DFT results

CdHgZn2Se4 (I-4) | r2SCAN | effective mass of electrons: 0.08 mₑ
Ti2SnPtS8 (P3m1) | HLE17 | effective mass of electrons: 1.15 mₑ
ordered Hf0.5Ti0.5S2 (Pmn21) | r2SCAN | effective mass of electrons: 0.90 mₑ
NaK2AgO2 (I4/mmm) | r2SCAN | effective mass of electrons: 0.83 mₑ